the gas-phase dissociative electron attachment e⁻ + MoO2Cl(OMe) → MoOCl(OMe)⁻ + O
functional: B2GP-PLYP-D3(BJ)//ωB97X-D3(BJ)
remark: not checked against measurements
thermochemical threshold Eth(0 K): 5.17 eV